Computed values

| Crystal | Case | Functional | Remark | Result |
|---|---|---|---|---|
| gaseous MoO2(Me-amd)2 | name: bis(N,N'-dimethylacetamidinato)dioxomolybdenum | G0W0@ωB97X-D3(BJ)//ωB97X-D3(BJ) | not checked against measurements | ionization energy of occupied level 1, counted from the highest, degenerate levels grouped 8.1 eV; ionization energy of occupied level 2, counted from the highest, degenerate levels grouped 9.5 eV; ionization energy of occupied level 3, counted from the highest, degenerate levels grouped 9.9 eV; ionization energy of occupied level 4, counted from the highest, degenerate levels grouped 10.0 eV; ionization energy of occupied level 5, counted from the highest, degenerate levels grouped 10.6 eV; ionization energy of occupied level 6, counted from the highest, degenerate levels grouped 11.1 eV |
| gaseous SiH2(NMe2) | name: (dimethylamido)dihydridosilicon | G0W0@ωB97X-D3(BJ)//ωB97X-D3(BJ) | not checked against measurements | ionization energy of occupied level 1, counted from the highest, degenerate levels grouped 7.3 eV; ionization energy of occupied level 2, counted from the highest, degenerate levels grouped 9.2 eV; ionization energy of occupied level 3, counted from the highest, degenerate levels grouped 10.1 eV; ionization energy of occupied level 4, counted from the highest, degenerate levels grouped 12.0 eV; ionization energy of occupied level 5, counted from the highest, degenerate levels grouped 12.4 eV; ionization energy of occupied level 6, counted from the highest, degenerate levels grouped 12.7 eV |
| gaseous Hf(OMe)4(NHMe2) | name: (dimethylamine)tetramethoxohafnium | G0W0@ωB97X-D3(BJ)//ωB97X-D3(BJ) | not checked against measurements | ionization energy of occupied level 1, counted from the highest, degenerate levels grouped 9.5 eV; ionization energy of occupied level 2, counted from the highest, degenerate levels grouped 10.2 eV; ionization energy of occupied level 3, counted from the highest, degenerate levels grouped 10.6 eV; ionization energy of occupied level 4, counted from the highest, degenerate levels grouped 10.9 eV; ionization energy of occupied level 5, counted from the highest, degenerate levels grouped 13.5 eV; ionization energy of occupied level 6, counted from the highest, degenerate levels grouped 14.3 eV |
| gaseous HfPh(OMe)3 | name: trimethoxo(phenyl)hafnium | G0W0@ωB97X-D3(BJ)//ωB97X-D3(BJ) | not checked against measurements | ionization energy of occupied level 1, counted from the highest, degenerate levels grouped 8.7 eV; ionization energy of occupied level 2, counted from the highest, degenerate levels grouped 9.2 eV; ionization energy of occupied level 3, counted from the highest, degenerate levels grouped 10.2 eV; ionization energy of occupied level 4, counted from the highest, degenerate levels grouped 10.7 eV; ionization energy of occupied level 5, counted from the highest, degenerate levels grouped 11.2 eV; ionization energy of occupied level 6, counted from the highest, degenerate levels grouped 11.6 eV |
| gaseous Rh(acac)(CO) | name: (acetylacetonato)(carbonyl)rhodium | G0W0@ωB97X-D3(BJ)//ωB97X-D3(BJ) | not checked against measurements | ionization energy of occupied level 1, counted from the highest, degenerate levels grouped 7.7 eV; ionization energy of occupied level 2, counted from the highest, degenerate levels grouped 8.1 eV; ionization energy of occupied level 3, counted from the highest, degenerate levels grouped 8.4 eV; ionization energy of occupied level 4, counted from the highest, degenerate levels grouped 9.2 eV; ionization energy of occupied level 5, counted from the highest, degenerate levels grouped 9.3 eV; ionization energy of occupied level 6, counted from the highest, degenerate levels grouped 10.6 eV |
| gaseous ZnCpEt | name: (cyclopentadienyl)(ethyl)zinc | G0W0@ωB97X-D3(BJ)//ωB97X-D3(BJ) | - | ionization energy of occupied level 1, counted from the highest, degenerate levels grouped 8.7 eV |
| gaseous SiF2(NH2) | name: amidodifluorosilicon | G0W0@ωB97X-D3(BJ)//ωB97X-D3(BJ) | not checked against measurements | ionization energy of occupied level 1, counted from the highest, degenerate levels grouped 9.1 eV; ionization energy of occupied level 2, counted from the highest, degenerate levels grouped 11.3 eV; ionization energy of occupied level 3, counted from the highest, degenerate levels grouped 12.0 eV; ionization energy of occupied level 4, counted from the highest, degenerate levels grouped 15.4 eV; ionization energy of occupied level 5, counted from the highest, degenerate levels grouped 15.5 eV; ionization energy of occupied level 6, counted from the highest, degenerate levels grouped 15.8 eV |
| gaseous AlEtCl2 | name: dichloro(ethyl)aluminium | G0W0@ωB97X-D3(BJ)//ωB97X-D3(BJ) | - | ionization energy of occupied level 1, counted from the highest, degenerate levels grouped 10.8 eV |
| gaseous Nb(OH)3 | name: trihydroxoniobium | G0W0@ωB97X-D3(BJ)//ωB97X-D3(BJ) | not checked against measurements; a ground state's spin is unsure | ionization energy of occupied level 1, counted from the highest, degenerate levels grouped 6.1 eV; ionization energy of occupied level 2, counted from the highest, degenerate levels grouped 12.0 eV; ionization energy of occupied level 3, counted from the highest, degenerate levels grouped 12.6 eV; ionization energy of occupied level 4, counted from the highest, degenerate levels grouped 17.2 eV; ionization energy of occupied level 5, counted from the highest, degenerate levels grouped 17.8 eV; ionization energy of occupied level 6, counted from the highest, degenerate levels grouped 30.3 eV |
| gaseous YOF | name: fluorooxoyttrium | G0W0@ωB97X-D3(BJ)//ωB97X-D3(BJ) | not checked against measurements | ionization energy of occupied level 1, counted from the highest, degenerate levels grouped 9.1 eV; ionization energy of occupied level 2, counted from the highest, degenerate levels grouped 9.4 eV; ionization energy of occupied level 3, counted from the highest, degenerate levels grouped 13.0 eV; ionization energy of occupied level 4, counted from the highest, degenerate levels grouped 24.1 eV; ionization energy of occupied level 5, counted from the highest, degenerate levels grouped 31.3 eV; ionization energy of occupied level 6, counted from the highest, degenerate levels grouped 32.4 eV |
| gaseous BH2Me | name: methylborane | G0W0@ωB97X-D3(BJ)//ωB97X-D3(BJ) | - | ionization energy of occupied level 1, counted from the highest, degenerate levels grouped 12.2 eV; ionization energy of occupied level 2, counted from the highest, degenerate levels grouped 12.4 eV; ionization energy of occupied level 3, counted from the highest, degenerate levels grouped 14.4 eV; ionization energy of occupied level 4, counted from the highest, degenerate levels grouped 15.0 eV; ionization energy of occupied level 5, counted from the highest, degenerate levels grouped 17.1 eV |
| gaseous ZrCl3(OAc) | name: (acetato)trichlorozirconium | G0W0@ωB97X-D3(BJ)//ωB97X-D3(BJ) | not checked against measurements | ionization energy of occupied level 1, counted from the highest, degenerate levels grouped 11.6 eV; ionization energy of occupied level 2, counted from the highest, degenerate levels grouped 12.0 eV; ionization energy of occupied level 3, counted from the highest, degenerate levels grouped 12.1 eV; ionization energy of occupied level 4, counted from the highest, degenerate levels grouped 12.3 eV; ionization energy of occupied level 5, counted from the highest, degenerate levels grouped 12.4 eV; ionization energy of occupied level 6, counted from the highest, degenerate levels grouped 12.8 eV |
| gaseous TaO(OMe)3 | name: trimethoxooxotantalum | G0W0@ωB97X-D3(BJ)//ωB97X-D3(BJ) | not checked against measurements | ionization energy of occupied level 1, counted from the highest, degenerate levels grouped 10.8 eV; ionization energy of occupied level 2, counted from the highest, degenerate levels grouped 11.2 eV; ionization energy of occupied level 3, counted from the highest, degenerate levels grouped 12.1 eV; ionization energy of occupied level 4, counted from the highest, degenerate levels grouped 12.3 eV; ionization energy of occupied level 5, counted from the highest, degenerate levels grouped 15.6 eV; ionization energy of occupied level 6, counted from the highest, degenerate levels grouped 15.6 eV |
| gaseous IrI3 | name: iridium triiodide | G0W0@ωB97X-D3(BJ)//ωB97X-D3(BJ) | not checked against measurements; a ground state's spin is unsure | ionization energy of occupied level 1, counted from the highest, degenerate levels grouped 8.6 eV; ionization energy of occupied level 2, counted from the highest, degenerate levels grouped 8.9 eV; ionization energy of occupied level 3, counted from the highest, degenerate levels grouped 9.4 eV; ionization energy of occupied level 4, counted from the highest, degenerate levels grouped 10.1 eV; ionization energy of occupied level 5, counted from the highest, degenerate levels grouped 11.5 eV; ionization energy of occupied level 6, counted from the highest, degenerate levels grouped 11.9 eV |
| gaseous CF3OCF=CF2 | name: perfluoro(methyl vinyl ether) | G0W0@ωB97X-D3(BJ)//ωB97X-D3(BJ) | - | ionization energy of occupied level 1, counted from the highest, degenerate levels grouped 10.7 eV; ionization energy of occupied level 2, counted from the highest, degenerate levels grouped 14.2 eV; ionization energy of occupied level 3, counted from the highest, degenerate levels grouped 15.6 eV; ionization energy of occupied level 4, counted from the highest, degenerate levels grouped 16.1 eV; ionization energy of occupied level 5, counted from the highest, degenerate levels grouped 16.7 eV; ionization energy of occupied level 6, counted from the highest, degenerate levels grouped 17.2 eV |
| gaseous AsMe2(NEtMe) | name: (ethylmethylamino)dimethylarsine | G0W0@ωB97X-D3(BJ)//ωB97X-D3(BJ) | - | ionization energy of occupied level 1, counted from the highest, degenerate levels grouped 8.2 eV; ionization energy of occupied level 2, counted from the highest, degenerate levels grouped 8.9 eV; ionization energy of occupied level 3, counted from the highest, degenerate levels grouped 11.2 eV; ionization energy of occupied level 4, counted from the highest, degenerate levels grouped 11.6 eV; ionization energy of occupied level 5, counted from the highest, degenerate levels grouped 12.4 eV; ionization energy of occupied level 6, counted from the highest, degenerate levels grouped 13.0 eV |
| gaseous MoCl3(NEtMe) | name: trichloro(ethylmethylamido)molybdenum | G0W0@ωB97X-D3(BJ)//ωB97X-D3(BJ) | not checked against measurements | ionization energy of occupied level 1, counted from the highest, degenerate levels grouped 8.1 eV; ionization energy of occupied level 2, counted from the highest, degenerate levels grouped 8.7 eV; ionization energy of occupied level 3, counted from the highest, degenerate levels grouped 10.0 eV; ionization energy of occupied level 4, counted from the highest, degenerate levels grouped 10.7 eV; ionization energy of occupied level 5, counted from the highest, degenerate levels grouped 11.1 eV; ionization energy of occupied level 6, counted from the highest, degenerate levels grouped 11.5 eV |
| gaseous SnCp(OH) | name: (cyclopentadienyl)(hydroxo)tin | G0W0@ωB97X-D3(BJ)//ωB97X-D3(BJ) | - | ionization energy of occupied level 1, counted from the highest, degenerate levels grouped 8.7 eV |
| gaseous Ru(MeCp)2 | name: bis(methylcyclopentadienyl)ruthenium | G0W0@ωB97X-D3(BJ)//ωB97X-D3(BJ) | not checked against measurements | ionization energy of occupied level 1, counted from the highest, degenerate levels grouped 7.3 eV; ionization energy of occupied level 2, counted from the highest, degenerate levels grouped 8.2 eV; ionization energy of occupied level 3, counted from the highest, degenerate levels grouped 8.5 eV; ionization energy of occupied level 4, counted from the highest, degenerate levels grouped 9.9 eV; ionization energy of occupied level 5, counted from the highest, degenerate levels grouped 11.8 eV; ionization energy of occupied level 6, counted from the highest, degenerate levels grouped 12.3 eV |
| gaseous BiCl2 | name: bismuth dichloride | G0W0@ωB97X-D3(BJ)//ωB97X-D3(BJ) | not checked against measurements | ionization energy of occupied level 1, counted from the highest, degenerate levels grouped 8.4 eV; ionization energy of occupied level 2, counted from the highest, degenerate levels grouped 11.3 eV; ionization energy of occupied level 3, counted from the highest, degenerate levels grouped 11.7 eV; ionization energy of occupied level 4, counted from the highest, degenerate levels grouped 11.9 eV; ionization energy of occupied level 5, counted from the highest, degenerate levels grouped 12.5 eV; ionization energy of occupied level 6, counted from the highest, degenerate levels grouped 13.2 eV |
| gaseous TiF4(SMe2) | name: (dimethyl sulfide)tetrafluorotitanium | G0W0@ωB97X-D3(BJ)//ωB97X-D3(BJ) | not checked against measurements | ionization energy of occupied level 1, counted from the highest, degenerate levels grouped 10.3 eV; ionization energy of occupied level 2, counted from the highest, degenerate levels grouped 12.4 eV; ionization energy of occupied level 3, counted from the highest, degenerate levels grouped 13.8 eV; ionization energy of occupied level 4, counted from the highest, degenerate levels grouped 14.2 eV; ionization energy of occupied level 5, counted from the highest, degenerate levels grouped 14.6 eV; ionization energy of occupied level 6, counted from the highest, degenerate levels grouped 14.9 eV |
| gaseous Ti(OtBu) | name: (tert-butoxo)titanium | G0W0@ωB97X-D3(BJ)//ωB97X-D3(BJ) | not checked against measurements; a ground state's spin is unsure | ionization energy of occupied level 1, counted from the highest, degenerate levels grouped 6.0 eV; ionization energy of occupied level 2, counted from the highest, degenerate levels grouped 6.6 eV; ionization energy of occupied level 3, counted from the highest, degenerate levels grouped 8.1 eV; ionization energy of occupied level 4, counted from the highest, degenerate levels grouped 10.6 eV; ionization energy of occupied level 5, counted from the highest, degenerate levels grouped 12.7 eV; ionization energy of occupied level 6, counted from the highest, degenerate levels grouped 13.2 eV |
| gaseous TaO(NH2)3 | name: triamidooxotantalum | G0W0@ωB97X-D3(BJ)//ωB97X-D3(BJ) | not checked against measurements | ionization energy of occupied level 1, counted from the highest, degenerate levels grouped 9.2 eV; ionization energy of occupied level 2, counted from the highest, degenerate levels grouped 10.4 eV; ionization energy of occupied level 3, counted from the highest, degenerate levels grouped 11.3 eV; ionization energy of occupied level 4, counted from the highest, degenerate levels grouped 11.6 eV; ionization energy of occupied level 5, counted from the highest, degenerate levels grouped 13.6 eV; ionization energy of occupied level 6, counted from the highest, degenerate levels grouped 14.1 eV |
| gaseous Al(vinyl) | name: vinylaluminium | G0W0@ωB97X-D3(BJ)//ωB97X-D3(BJ) | - | ionization energy of occupied level 1, counted from the highest, degenerate levels grouped 8.1 eV |
| gaseous AsH2(OEt) | name: ethoxyarsine | G0W0@ωB97X-D3(BJ)//ωB97X-D3(BJ) | - | ionization energy of occupied level 1, counted from the highest, degenerate levels grouped 10.3 eV; ionization energy of occupied level 2, counted from the highest, degenerate levels grouped 10.6 eV; ionization energy of occupied level 3, counted from the highest, degenerate levels grouped 11.6 eV; ionization energy of occupied level 4, counted from the highest, degenerate levels grouped 12.7 eV; ionization energy of occupied level 5, counted from the highest, degenerate levels grouped 13.8 eV; ionization energy of occupied level 6, counted from the highest, degenerate levels grouped 13.9 eV |
| gaseous ScCp2Br | name: bromobis(cyclopentadienyl)scandium | G0W0@ωB97X-D3(BJ)//ωB97X-D3(BJ) | not checked against measurements | ionization energy of occupied level 1, counted from the highest, degenerate levels grouped 8.3 eV; ionization energy of occupied level 2, counted from the highest, degenerate levels grouped 9.2 eV; ionization energy of occupied level 3, counted from the highest, degenerate levels grouped 9.4 eV; ionization energy of occupied level 4, counted from the highest, degenerate levels grouped 9.6 eV; ionization energy of occupied level 5, counted from the highest, degenerate levels grouped 9.9 eV; ionization energy of occupied level 6, counted from the highest, degenerate levels grouped 10.2 eV |
| gaseous BBr3(thf) | name: tribromo(tetrahydrofuran)boron | G0W0@ωB97X-D3(BJ)//ωB97X-D3(BJ) | - | ionization energy of occupied level 1, counted from the highest, degenerate levels grouped 9.4 eV; ionization energy of occupied level 2, counted from the highest, degenerate levels grouped 9.8 eV; ionization energy of occupied level 3, counted from the highest, degenerate levels grouped 10.4 eV; ionization energy of occupied level 4, counted from the highest, degenerate levels grouped 10.7 eV; ionization energy of occupied level 5, counted from the highest, degenerate levels grouped 11.9 eV; ionization energy of occupied level 6, counted from the highest, degenerate levels grouped 12.5 eV |
| gaseous SiMe3(SH) | name: trimethyl(sulfanyl)silane | G0W0@ωB97X-D3(BJ)//ωB97X-D3(BJ) | - | ionization energy of occupied level 1, counted from the highest, degenerate levels grouped 9.5 eV; ionization energy of occupied level 2, counted from the highest, degenerate levels grouped 11.0 eV; ionization energy of occupied level 3, counted from the highest, degenerate levels grouped 11.3 eV; ionization energy of occupied level 4, counted from the highest, degenerate levels grouped 13.4 eV; ionization energy of occupied level 5, counted from the highest, degenerate levels grouped 13.8 eV; ionization energy of occupied level 6, counted from the highest, degenerate levels grouped 14.1 eV |
| gaseous SiCl3(NH3) | name: amminetrichlorosilicon | G0W0@ωB97X-D3(BJ)//ωB97X-D3(BJ) | not checked against measurements | ionization energy of occupied level 1, counted from the highest, degenerate levels grouped 8.1 eV; ionization energy of occupied level 2, counted from the highest, degenerate levels grouped 11.2 eV; ionization energy of occupied level 3, counted from the highest, degenerate levels grouped 11.4 eV; ionization energy of occupied level 4, counted from the highest, degenerate levels grouped 11.7 eV; ionization energy of occupied level 5, counted from the highest, degenerate levels grouped 11.7 eV; ionization energy of occupied level 6, counted from the highest, degenerate levels grouped 12.0 eV |
| gaseous SiH2(CO) | name: carbonyldihydridosilicon | G0W0@ωB97X-D3(BJ)//ωB97X-D3(BJ) | - | ionization energy of occupied level 1, counted from the highest, degenerate levels grouped 9.0 eV; ionization energy of occupied level 2, counted from the highest, degenerate levels grouped 12.2 eV; ionization energy of occupied level 3, counted from the highest, degenerate levels grouped 14.0 eV; ionization energy of occupied level 4, counted from the highest, degenerate levels grouped 17.1 eV; ionization energy of occupied level 5, counted from the highest, degenerate levels grouped 18.6 eV |
| gaseous C2F5Cl | name: chloropentafluoroethane | G0W0@ωB97X-D3(BJ)//ωB97X-D3(BJ) | - | ionization energy of occupied level 1, counted from the highest, degenerate levels grouped 13.1 eV; ionization energy of occupied level 2, counted from the highest, degenerate levels grouped 14.2 eV; ionization energy of occupied level 3, counted from the highest, degenerate levels grouped 16.1 eV; ionization energy of occupied level 4, counted from the highest, degenerate levels grouped 16.1 eV; ionization energy of occupied level 5, counted from the highest, degenerate levels grouped 16.7 eV; ionization energy of occupied level 6, counted from the highest, degenerate levels grouped 17.2 eV |
| gaseous SOI2 | name: diiodooxosulfur | G0W0@ωB97X-D3(BJ)//ωB97X-D3(BJ) | - | ionization energy of occupied level 1, counted from the highest, degenerate levels grouped 9.8 eV; ionization energy of occupied level 2, counted from the highest, degenerate levels grouped 9.9 eV; ionization energy of occupied level 3, counted from the highest, degenerate levels grouped 10.2 eV; ionization energy of occupied level 4, counted from the highest, degenerate levels grouped 10.7 eV; ionization energy of occupied level 5, counted from the highest, degenerate levels grouped 11.4 eV; ionization energy of occupied level 6, counted from the highest, degenerate levels grouped 11.4 eV |